First-principles data

Crystal  System  Functional  Remark  Arrhenius activation energy of molecular desorption (250 °C) [eV]  Log10 of the rate constant of molecular desorption in s⁻¹ (150 °C)  Log10 of the rate constant of molecular desorption in s⁻¹ (250 °C)  Log10 of the rate constant of molecular desorption in s⁻¹ (350 °C)
amorphous SiO2 with 4.1 OH/nm²  HfCl4 adsorbed on a full inhibitor layer of trimethoxy(phenyl)silane (bound by SiPh(OMe)3 + H* → SiC8H11O2* + CH4O; 2.1 per nm²), 1.45 nm² surface unit cell  transition-state theory on rev-vdW-DF2//r²SCAN+rVV10  not checked against measurements; one patch of a glass that a learned potential made; the slab has a lower form; with estimated vibrations  1.06  6.1  8.5  10.2